* Ru(0001) with 1 ML of H in fcc sites, surface Ru atom (bonded to 3 H and 9 Ru, and to Cl of the adsorbate; 0.1 Å above the adsorbate-free surface's top heavy atom) beside reacted Cl2 (split into 2 × Cl (on Ru)), coverage 0.99 per nm²: RPBE ΔSCF on r2SCAN+rVV10 geometries (remark: other products may be lower) Ru 3d5/2 core-electron binding energy (CEBE) from EF on a scale anchored to one measured line 280.00 eV, Ru 3d5/2 relative binding energy (substrate line set to zero) 0.01 eV